First-principles data

crystal, symmetry, system, theory, remark, ¹⁷⁷Hf Fermi contact hyperfine interaction [MHz], dipolar ¹⁷⁷Hf hyperfine coupling constant T (A∥ = a_iso + 2T) [MHz]
monoclinic HfO2, P21/c, "Al on Hf's site next to a vacancy of O, charge +2, spin 1/2, on the O site with 3 Hf at a mean 2.08 Å, about C1 symmetry, nucleus: Hf with 7 O at 2.03 to 2.25 Å, 4.69 Å from the atom with the most spin", r2SCAN on HSE06 geometries, the isotropic part lacks core polarization, 3.90, 1.21